First-principles data

Formula  Space group  Method  Remark  Energy of formation [eV per atom]  experiment
Nb2Zr5N7  C2/m, No. 12  r2SCAN  -  -1.72  -
AlCd  Fd-3m, No. 227  PET-MAD-S 1.6 (machine-learned potential)  -  0.24  -
ordered Mg3Sb1.5As0.5  R-3m, No. 166  r2SCAN  -  -0.43  -
Mo2S3Se  P3m1  PBE+D3(BJ)  -  -0.93  -
Al6PAs3Sb2  P3m1, No. 156  r2SCAN  -  -0.18  -
ZrSrO3  P4mm, No. 99  PW91  doubtful: it includes the strain energy of another functional's geometry  -3.37  ZrSrO3 (Pnma): formation enthalpy -422.6 kcal/mol (298 K)
Na2SiBrI5  I4mm, No. 107  r2SCAN  -  -0.88  -
PdNi3Mn4  Im-3m, No. 229  LDA  -  0.20  -
GeTeO4  Cmmm, No. 65  PBEsol  -  -1.24  -
MgPdSr2O4  P4/mmm, No. 123  SevenNet-0 (machine-learned potential)  -  -1.75  -
Nb2O5  Pmmn, No. 59  r²SCAN+rVV10  -  -2.90  Nb2O5 (high-temperature form, P2/m): formation enthalpy -454 kcal/mol (298 K)
Pt2HfSe6  C2/m, No. 12  r²SCAN+D3(BJ)-ATM  doubtful: it includes the strain energy of another functional's geometry  -0.77  -